ordered Sn0.375Ge0.25Si0.375 (P3m1, trigonal), under 3 GPa pressure
functional: HSE06
DOS near E_F (about ±0.2 eV): 0.118 states/eV per atom

CsTlTcFCl5 (P4mm, tetragonal)
functional: SevenNet-l3i5 (machine-learned potential)
highest Γ-point phonon frequency of the simulation cell: 538.0 cm⁻¹
total energy with respect to the Imm2-ordered phase: -3.062 meV/atom

PdTeBr (C2/m, monoclinic)
functional: TASK
m_e*: 0.35 m_e

BaSrLaTaO6 (Cm, monoclinic), uniaxial strain ∥ [001]: -1.5%
functional: MACE-MPA-0 (machine-learned potential)
volume per atom: 16.0 A^3/atom